Computed values

## polar orthorhombic (Pca21) ZrO2 with Sn on 6.25% of the cation sites, (001) film at 0% biaxial strain, one quasi-random Zr30Sn2O64 cell, single domain, axis 1 the long one and 3 along the polarization as counted from fluorite
DFT (PBEsol) results
remark: not checked against measurements
e33 piezoelectric coefficient: -1.89 C/m²
e31 piezoelectric coefficient: -2.22 C/m²
e32 piezoelectric coefficient: -2.01 C/m²
e15 piezoelectric coefficient: -0.34 C/m²
e24 piezoelectric coefficient: 0.67 C/m²